CoCuLaP2 (I-4m2), (100) slab, 3.9 Å thick / BLYP / N(E) within ~0.2 eV of EF 0.487 states/eV per atom
Y2ScRh3 (P4/mmm), (101) surface, 9.4 Å film / WC (remark: doubtful) / N(E) within ~0.2 eV of EF 0.535 states/eV per atom